At the PBE0-D3(BJ) level, the gas-phase reaction Hf(vinyl)(OMe)3 → HfH(OMe)3 + C2H2 (remark: not checked against measurements) shows a single-step enthalpy barrier at 298 K of 208.8 kJ mol⁻¹ and a ΔS^‡ for one step at 298 K, 1 bar of -3 J/(mol K).
At the transition-state theory on r2SCAN+rVV10 level, dimethylbis(methylcyclopentadienyl)hafnium adsorbed on a full inhibitor layer of acetylacetone (enol) (bound by Hacac + NH2* → C5H7O2* + NH3; 3.4 per nm²), less one molecule per cell, on amorphous Si3N4 with 4.3 NH2 and 4.3 NH per nm² (1.16 nm² cell, gas at 10 Pa) (remark: not checked against measurements; one patch of a glass that a learned potential made; the slab has a lower form; with estimated vibrations) shows a log10(θ) at adsorption-desorption equilibrium for the intact molecule, 250 °C, reactions ignored of -6.7.
According to rev-vdW-DF2, a single Sn-for-Ni substitution (site depth 4.4 Å) in Ni-terminated δ-Ni2Si(100) (crystal axes b, a, c in order of increasing length) (remark: this method missed its lab check on pure metals; the clean slab may be magnetic) has a substitution energy (Sn taken from solid α-Sn, Ni returned to ferromagnetic solid Ni) of 3.05 eV.
At the r2SCAN+rVV10 level, Ce-doped tetragonal HfO2 (P42/nmc) with 6.25% of the cation sites substituted (coherent with the (111) plane of the polar phase at +2% biaxial strain, in its own most stable orientation, one SQS supercell (Hf30Ce2O64)) (remark: the tetragonal cell is distorted, and is tetragonal only on average) shows a mean Born charge of cerium of 5.38 e, a mean Born charge of hafnium of 5.21 e and a mean Born charge of oxygen of -2.61 e.
According to PBEsol, Ti_3 supported on single-layer h-BN (lowest total energy among the structures sampled, no cluster-surface reaction) (remark: the same calculation in r2SCAN+rVV10 missed its lab check) has an island binding energy per atom with respect to well-separated adatoms (> 0 if bound) of 2.11 eV, a ΔE for detaching one adatom to infinite separation on the surface of 3.89 eV, a per-atom energy with the bulk metal as zero of 2.59 eV and an energy released per atom on forming the adsorbed cluster from free gas-phase atoms (positive if exothermic) of 3.23 eV.
According to PBEsol, TiSi2 (Fddd) (C54 structure, axes b < a < c, in shear on (001) along [110], other stresses relaxed) has a shear stress based on instantaneous area at a shear strain γ of 1.4% of 1.16 GPa, a shear stress based on instantaneous area at a shear strain γ of 3.5% of 2.90 GPa, a shear stress based on instantaneous area at a shear strain γ of 7% of 5.89 GPa, a shear stress based on instantaneous area at a shear strain γ of 10.5% of 8.89 GPa, a shear stress based on instantaneous area at a shear strain γ of 14% of 11.7 GPa and a shear stress based on instantaneous area at a shear strain γ of 17.5% of 14.1 GPa.
According to RPBE on rescaled r2SCAN geometries, a free-standing (111) nanofilm (thickness 0.71 nm) of intermetallic Al3Sc (Pm-3m, no. 221) (slab of 3 atomic layers, ordered H adlayer (3.5 atoms/nm²) on the top surface, 300 K, transport along [10-1]) (remark: not checked against measurements) has a ballistic conductance per unit width at E − EF = -0.2 eV of 3.97 G₀/nm, a ballistic conductance per unit width at E − EF = -0.1 eV of 3.50 G₀/nm, a ballistic conductance per unit width at E − EF = +0.1 eV of 3.36 G₀/nm and a ballistic conductance per unit width at E − EF = +0.2 eV of 4.23 G₀/nm.
At the scalar-relativistic r2SCAN level, a neutral Sb atom interacting with a neutral Pb atom in vacuum (b = 0 trajectory on the lowest electronic state found, as a function of relative translational energy) (remark: not checked against measurements; lacks spin-orbit coupling, which matters here) shows a minimum internuclear distance at a collision energy of 1 eV of 2.096 Å, a minimum internuclear distance at a collision energy of 3 eV of 1.999 Å, a minimum internuclear distance at a collision energy of 10 eV of 1.810 Å, a minimum internuclear distance at a collision energy of 30 eV of 1.576 Å and a minimum internuclear distance at a collision energy of 100 eV of 1.294 Å.
According to r2SCAN-D4//ωB97X-D3(BJ), the gas-phase dissociative ionization e⁻ + InMe2(NMe2) → InMe(NMe2)⁺ + CH3 + 2 e⁻ (remark: not checked against measurements) has a minimum energy thermochemically required for the reaction at 0 K of 8.63 eV.
According to r2SCAN, Ta_i in indium nitride InN has a closest tantalum–nitrogen distance, charge state +5 of 1.95 Å.
At the ωB97M-V//r2SCAN+rVV10 level, CF adsorbed at the fluorinated (0001) face of α-Al2O3, 15.3 bridging F per square nanometre (adsorbed without dissociation, 0.73/nm²) (remark: not checked against measurements; at best metastable, as a reacted form is lower in r2SCAN+rVV10) shows a binding energy to the surface (negative if bound) of -0.10 eV.
At the HSE06-D3(BJ)//r2SCAN+rVV10 level, the reaction CF3C2H4SH → C3H4F3S* + H* (by S-H scission, opening one of the surface's Si-O bonds) on amorphous SiO2 with 4.1 OH/nm² (surface cell area 1.45 nm²) (remark: not checked against measurements; one patch of a glass that a learned potential made; the slab has a lower form) shows a final-state energy with products adsorbed, relative to reactants at infinite separation of -0.50 eV.
At the HSE06 level, the Ge_Si-Zn_Si associate in Si (charge +1, spin 3/2, about C3v symmetry, nucleus: Si with 3 Si at 2.35 to 2.36 Å and 1 Ge at 2.39 Å, 3.95 Å from the atom with the most spin, mean of 3 alike) (remark: the ground state is unsure; probably depends on the cell's size; sensitive to the k-mesh) shows a ∫(ρ↑ − ρ↓) dV over the atom's Voronoi cell of 0.043 electrons, a p contribution to the site's PAW-sphere spin magnetisation of 0.016 electrons and a d-orbital spin population in the atom's PAW sphere of 0.003 electrons.
At the ωB97M-V//r2SCAN+rVV10 level, SiMe2(NMe2)2 adsorbed on bare Si0.5Ge0.5(100), with buckled dimers (p(2×2)) (coverage 0.82 per nm², reacted: split into SiC4H12N (on Ge and Si) and C2H6N (on Si), 1 Si-N bond opened) (remark: the same calculation in r2SCAN+rVV10 missed its lab check; one random arrangement of the alloy; other products may be lower) shows a reactive adsorption energy relative to the gas-phase molecule (negative = exothermic) of -3.06 eV.
At the r2SCAN+rVV10 level, lone Cu adatom on a suspended 1H-MoS2 sheet, one layer thick, strained 6% in biaxial tension, with two nearest S vacancies on opposite surfaces (adsorbed state, relaxed) (remark: this method missed its lab check) shows an out-of-plane distance from the center plane of the sheet of 1.58 Å.
According to HSE06, F_O in zircon-type HfSiO4 (lowest-energy structure taken separately for each charge) (remark: not checked against measurements) has a lowest of the three principal elastic dipole components, charge +1, Fermi level pinned to the VBM (positive = lattice dilation) of -1.3 eV, a middle of the three eigenvalues of the elastic dipole P, charge state q = +1, Fermi level pinned at the VBM, P > 0 for expansion of 1.5 eV and a largest principal elastic dipole component, q = +1, Fermi level referenced to and set at the VBM (positive sign for lattice dilation) of 5.1 eV.